Computed values

Within r2SCAN+rVV10, WO$_{2}$F$_{2}$ (No. 26) is found to have a calculated least direct gap of 3.74 eV. Within r²SCAN, GaSr$_{3}$Na$_{3}$As$_{4}$ (No. 186) is found to have a bulk modulus of 36 GPa. SnGaLiSe$_{4}$ (No. 82) was studied in r2SCAN+rVV10, where its volume equals 26.1 Å³ per atom. BaZrTeO6 (P-31c) was studied in a fit to the RPA's screening (on r2SCAN's bands), where its inverse range of the screening equals 1.35 Å⁻¹. Within r2SCAN+rVV10, HgAg$_{2}$SiTe$_{3}$Se (No. 8) (remark: with most of the surface rearranged) is found to have an elongation of the equilibrium shape of 1.02, a flatness of the equilibrium shape of 1.13, a share of the equilibrium shape on its main form of face of 25 % and a sphericity of the equilibrium shape of 0.94. Within HSE, SiTe (R3m) is found to have a calculated least direct gap of 0.37 eV and a calculated band gap with spin-orbit coupling of 0.08 eV. In experiments on SiTe (amorphous), the optical gap is 1.24 eV (mobility edge to mobility edge transition, pump-probe reflectivity). a Ga$_{3}$Co$_{2}$Ho(100) slab (No. 63) was studied in r²SCAN (remark: on the HoGa side of (100), N next to Ho, H to Ga and Ho), where its barrier to splitting adsorbed NH3 in r2SCAN equals 0.73 eV, its transition-state energy for splitting NH3 in r2SCAN equals -0.379 eV and its energy of NH3's fragments side by side in r2SCAN equals -1.96 eV. KLiS2O7 (P-1) was studied in G0W0@r2SCAN, before the exciton, where its calculated band gap by G0W0, before the exciton equals 9.81 eV. Zr$_{4}$InSe$_{8}$ (No. 166) was studied in r²SCAN, where its volume equals 29.3 Å³ per atom. In$_{5}$Lu$_{6}$LaO$_{18}$ (No. 8) was studied in r2SCANh, where its calculated least direct gap equals 3.43 eV, its calculated band gap with spin-orbit coupling equals 3.15 eV, its density equals 8.20 g/cm³ and its energy above competing phases equals 75 meV/atom. Ta$_{2}$ThO$_{7}$ (No. 12) was studied in r²SCAN, where its volume equals 12.5 Å³ per atom. MoCa$_{3}$O$_{6}$ (No. 14) was studied in r2SCAN+rVV10, where its volume equals 12.6 Å³ per atom. Within r2SCAN+U+rVV10, MgAg$_{2}$O$_{4}$ (No. 141) is found to have a bulk modulus of 85 GPa. a CdMgSeS(010) slab (No. 29) was studied in r²SCAN, where its ionization potential equals 6.52 eV. Y3Zr(PO4)4 (P1) was studied in HSE, where its calculated least direct gap equals 2.73 eV. Within r²SCAN, a X2-Sc$_{2}$SiO$_{5}$(10$\bar{1}$) slab is found to have an ionization potential of 7.53 eV. cubic perovskite MoBaO$_{3}$ was studied in r2SCAN+rVV10, where its net moment equals 0.00 μB per atom. Os$_{2}$NiU (No. 225) was studied in r²SCAN, where its energy of formation equals 0.30 eV per atom. Within r2SCAN+rVV10, an InYSe$_{3}$(010) slab (No. 36) is found to have an ionization potential of 6.51 eV. WZr$_{16}$Pb$_{15}$O$_{48}$ (No. 1) was studied in r²SCAN, where its volume equals 14.6 Å³ per atom. Within r²SCAN, a Ni$_{7}$Ta$_{6}$(10$\bar{1}$4) slab (No. 166) is found to have a surface energy of 2.80 J/m². Within DD-r2SCANH, 3C-SiC is found to have an excess of the least direct gap over the band gap by DD-r2SCANH of 3.50 eV. NbNiB2 (Pnma) was studied in r²SCAN, where its net moment equals 0.00 μB per atom. Within r²SCAN, CuPrGe$_{2}$ (No. 63) (remark: 4f moments left out) is found to have a net moment of 0.00 μB per atom. a Zn$_{2}$BaSi$_{2}$O$_{7}$(110) slab (No. 63) was studied in r2SCAN+rVV10 (remark: about 1.4 eV less on a face of like energy), where its semilocal electron affinity equals 3.16 eV and its semilocal ionisation energy equals 7.11 eV. Within r²SCAN, Tm4S3 (R-3m) is found to have a volume of 21.8 Å³ per atom. a Pd$_{3}$Ba$_{2}$P$_{3}$(116) slab (No. 71) was studied in RPBE, where its adsorption energy of H by RPBE equals -0.22 eV. MgCu$_{7}$Sb$_{8}$F$_{48}$ (No. 225) was studied in r²SCAN, where its density equals 3.75 g/cm³, its energy above competing phases equals 70 meV/atom, its cohesive energy equals 3.69 eV/atom and its states at Fermi level equals 0.05 per eV per atom. Within HSE, monazite-type CaSeO$_{4}$ (No. 14) is found to have a calculated band gap of 5.85 eV. HfHoN$_{2}$ (No. 123) was studied in r²SCAN, where its shear modulus equals 169 GPa and its Young's modulus equals 408 GPa. Within the study of a defect (r2SCAN, against HSE06's band edges), Se$_{\mathrm{N}}$ in MoN$_{2}$ (No. 187) is found to have a defect's formation energy in mid-gap, under the growth that favours it of 5.30 eV. Within HSE, LaPdI (P-3m1) is found to have a calculated least direct gap of 0.96 eV, a calculated band gap with spin-orbit coupling of 0.81 eV, a density of 5.85 g/cm³ and an energy above competing phases of 21 meV/atom.